Computed values

| crystal | system | functional | remark | impurity segregation energy with respect to a substitutional lattice site in bulk NiAl (negative if bound) [eV] |
|---|---|---|---|---|
| P substituting for Al at the Σ5 (210)[001] symmetric tilt grain boundary in NiAl with the CsCl structure | substituting on the most compressed Al site, one solute atom per 0.73 nm² | DFT-r2SCAN | not checked against measurements | -0.39 |